We ran r²SCAN+U shifted to the HSE06 gap on Ce2 Cl5 I1 (space group No. 6) and found that its index of refraction at 589 nm along a principal axis tilted 3° from a is 1.87, its refractive index at 589 nm nearly normal to the ab plane is 1.90 and its refractive index for 589 nm light polarised parallel to the b-axis is 1.93. We ran r²SCAN shifted to the HSE06 gap on Rb2SnO2 (space group P212121) and found that its refractive index for 589 nm light polarised parallel to the a-axis is 1.98, its refractive index for 589 nm light polarised parallel to the b-axis is 2.07 and its index of refraction along c at a wavelength of 589 nm is 1.98. We ran r²SCAN+U shifted to the HSE06 gap on HfV2O6 (hafnium vanadium oxide) (space group No. 12) and found that its index of refraction at 589 nm along a principal axis tilted 41° from a is 2.03, its refractive index for 589 nm light polarised parallel to the b-axis is 2.08 and its RI at 589 nm (33° from the c axis) is 2.19. We ran r²SCAN+rVV10 shifted to the HSE06 gap on TlAuUSe3 (thallium gold uranium selenide) (space group No. 63) and found that its refractive index for 589 nm light polarised parallel to the a-axis is 3.41, its refractive index for 589 nm light polarised parallel to the b-axis is 3.12 and its index of refraction along c at a wavelength of 589 nm is 3.64. As measured, SiC (4H, P63mc) has a refractive index of 2.6508 (at 616 nm, in the basal plane, prism). As measured, SiC (6H, P63mc) has a refractive index of 2.6639 (at 691 nm, along c, prism). When 14H-SiC (space group P3m1) is calculated with r²SCAN shifted to the HSE06 gap, the n⊥c (λ = 589 nm) is 2.56 and the index of refraction along c at a wavelength of 589 nm is 2.59. We ran r²SCAN+rVV10 shifted to the HSE06 gap on BaPdCl6 (barium palladium chloride) (space group No. 15) and found that its index of refraction along c at a wavelength of 589 nm is 2.34, its refractive index n at 589 nm for polarisation normal to (100) is 2.48 and its refractive index for 589 nm light polarised parallel to the b-axis is 2.57. When C10H12Cl2N2 (space group P21/c) is calculated with r²SCAN+rVV10 shifted to the HSE06 gap, the refractive index at 589 nm nearly normal to the ab plane is 1.84, the refractive index for 589 nm light polarised parallel to the b-axis is 1.90 and the index of refraction at 589 nm along a principal axis tilted 6° from a is 1.98. We ran r²SCAN shifted to the HSE06 gap on K2 Mo6 O24 Sr1 Th2 (space group No. 2) and found that its RI at 589 nm (37° from the c axis) is 2.16, its RI at 589 nm (53° from the c axis) is 2.19 and its index of refraction at 589 nm along a principal axis tilted 20° from a is 2.23. When Cs3TlNi2F9 (cesium thallium nickel fluoride) (space group No. 164) is calculated with r²SCAN+U shifted to the HSE06 gap, the n⊥c (λ = 589 nm) is 1.84 and the index of refraction along c at a wavelength of 589 nm is 1.78. When Cs3KCd2Cl8 (cesium potassium cadmium chloride) (space group No. 164) is calculated with r²SCAN+rVV10 shifted to the HSE06 gap, the n⊥c (λ = 589 nm) is 1.63 and the index of refraction along c at a wavelength of 589 nm is 1.68. When CaGd2O4 (calcium gadolinium oxide) (space group No. 62) is calculated with r²SCAN shifted to the HSE06 gap, the refractive index for 589 nm light polarised parallel to the a-axis is 2.02, the refractive index for 589 nm light polarised parallel to the b-axis is 2.05 and the index of refraction along c at a wavelength of 589 nm is 2.01. We ran r²SCAN shifted to the HSE06 gap on Li3YSe3 (space group R-3) and found that its n⊥c (λ = 589 nm) is 2.33 and its index of refraction along c at a wavelength of 589 nm is 2.36. Experiment gives K2Si4O9 (amorphous) a refractive index of 1.495 (at 589 nm). We ran r²SCAN shifted to the HSE06 gap on wadeite-type K2Si4O9 and found that its n⊥c (λ = 589 nm) is 1.61 and its index of refraction along c at a wavelength of 589 nm is 1.62. When Cl3 Cu1 Fe1 I1 (space group No. 1) is calculated with r²SCAN+U+rVV10 shifted to the HSE06 gap, the n(589 nm) at 18° from the b axis is 3.03, the index of refraction at 589 nm along a principal axis tilted 25° from a is 3.17 and the RI at 589 nm (56° from the c axis) is 4.05. When C13H15NO4S (space group P21) is calculated with r²SCAN+rVV10 shifted to the HSE06 gap, the refractive index at 589 nm nearly normal to the ab plane is 1.73, the refractive index for 589 nm light polarised parallel to the b-axis is 1.74 and the index of refraction at 589 nm along a principal axis tilted 5° from a is 1.84. When Ca2MnO3 (space group Immm) is calculated with r²SCAN+U shifted to the HSE06 gap, the refractive index for 589 nm light polarised parallel to the a-axis is 1.94, the refractive index for 589 nm light polarised parallel to the b-axis is 1.95 and the index of refraction along c at a wavelength of 589 nm is 1.93. We ran r²SCAN shifted to the HSE06 gap on Zn2SnSiAs4 (space group I-4) and found that its n⊥c (λ = 589 nm) is 4.04 and its index of refraction along c at a wavelength of 589 nm is 4.10. We ran r²SCAN+U shifted to the HSE06 gap on Br2 Cl6 In3 U1 (space group No. 12) and found that its RI at 589 nm (30° from the c axis) is 1.94, its refractive index for 589 nm light polarised parallel to the b-axis is 2.13 and its index of refraction at 589 nm along a principal axis tilted 26° from a is 2.35. When Li2MgCdAs2 (lithium magnesium cadmium arsenide) (space group No. 115) is calculated with r²SCAN shifted to the HSE06 gap, the n⊥c (λ = 589 nm) is 3.28 and the index of refraction along c at a wavelength of 589 nm is 3.32. When C24H40N2Si2 (space group P-1) is calculated with r²SCAN+rVV10 shifted to the HSE06 gap, the RI at 589 nm (22° from the c axis) is 1.57, the index of refraction at 589 nm along a principal axis tilted 9° from a is 1.74 and the n(589 nm) at 43° from the b axis is 1.83. We ran r²SCAN+rVV10 shifted to the HSE06 gap on WMo2Se6 (tungsten molybdenum selenide) (space group No. 187) and found that its n⊥c (λ = 589 nm) is 4.63 and its index of refraction along c at a wavelength of 589 nm is 3.25. When La1 Mg1 O6 Sr1 Ta1 (space group No. 7) is calculated with r²SCAN shifted to the HSE06 gap, the RI at 589 nm (19° from the c axis) is 2.02, the refractive index for 589 nm light polarised parallel to the b-axis is 2.03 and the index of refraction at 589 nm along a principal axis tilted 16° from a is 2.04. We ran r²SCAN+rVV10 shifted to the HSE06 gap on MgSb (magnesium antimonide) (space group No. 61) and found that its refractive index for 589 nm light polarised parallel to the a-axis is 5.61, its refractive index for 589 nm light polarised parallel to the b-axis is 4.47 and its index of refraction along c at a wavelength of 589 nm is 4.66. We ran r²SCAN+rVV10 shifted to the HSE06 gap on C16H13NO3S2 (space group No. 4) and found that its RI at 589 nm (20° from the c axis) is 1.88, its refractive index for 589 nm light polarised parallel to the b-axis is 1.93 and its index of refraction at 589 nm along a principal axis tilted 35° from a is 2.07. We ran r²SCAN+rVV10 shifted to the HSE06 gap on BaAg2PbCl6 (barium silver lead chloride) (space group No. 146) and found that its n⊥c (λ = 589 nm) is 1.97 and its index of refraction along c at a wavelength of 589 nm is 1.91. When K2Co(SO4)2·6H2O (P21/c) is measured, the refractive index is 1.483 (monoclinic, single crystal, at 535 nm, least principal value) and the refractive index is 1.487 (monoclinic, at 589 nm, middle principal value). We ran r²SCAN+U shifted to the HSE06 gap on Tutton salt K2Co(SO4)2·6H2O and found that its refractive index n at 589 nm for polarisation normal to (100) is 1.51, its refractive index for 589 nm light polarised parallel to the b-axis is 1.52 and its index of refraction along c at a wavelength of 589 nm is 1.53. We ran r²SCAN shifted to the HSE06 gap on Ba1 Hg1 O8 Se2 (space group No. 148) and found that its n⊥c (λ = 589 nm) is 1.88 and its index of refraction along c at a wavelength of 589 nm is 1.85. When YbCl2 (ytterbium chloride) (space group No. 61) is calculated with r²SCAN shifted to the HSE06 gap, the refractive index for 589 nm light polarised parallel to the a-axis is 1.88, the refractive index for 589 nm light polarised parallel to the b-axis is 1.88 and the index of refraction along c at a wavelength of 589 nm is 1.89. We ran r²SCAN+rVV10 shifted to the HSE06 gap on C10H8MnN14 (space group No. 2) and found that its n(589 nm) at 28° from the b axis is 1.64, its RI at 589 nm (22° from the c axis) is 1.96 and its index of refraction at 589 nm along a principal axis tilted 16° from a is 2.18. We ran r²SCAN+rVV10 shifted to the HSE06 gap on Cl2 H8 N2 O2 Pt1 (space group No. 11) and found that its refractive index for 589 nm light polarised parallel to the b-axis is 1.76, its index of refraction at 589 nm along a principal axis tilted 15° from a is 1.90 and its RI at 589 nm (14° from the c axis) is 1.95. Measurements on Mg2FeO3 (phase not stated) find a refractive index of 1.95 (at 589 nm). When Mg2FeO3 (magnesium iron oxide) (space group No. 8) is calculated with r²SCAN+U shifted to the HSE06 gap, the refractive index at 589 nm nearly normal to the ab plane is 1.89, the refractive index for 589 nm light polarised parallel to the b-axis is 1.90 and the index of refraction at 589 nm along a principal axis tilted 8° from a is 1.92. When S2 Sc2 Se1 (space group No. 71) is calculated with r²SCAN shifted to the HSE06 gap, the refractive index for 589 nm light polarised parallel to the a-axis is 3.09, the refractive index for 589 nm light polarised parallel to the b-axis is 2.81 and the index of refraction along c at a wavelength of 589 nm is 2.97.